DFT results

Calculations on triclinic K₅SiN₃ (P1̄) with r2SCAN meta-GGA yield a density of 1.31 g/cm3, a formation energy with respect to competing phases of 56 meV atom⁻¹, an atomization energy per atom of 2.96 eV per atom and a density of states at the Fermi level of 0.28 per eV per atom.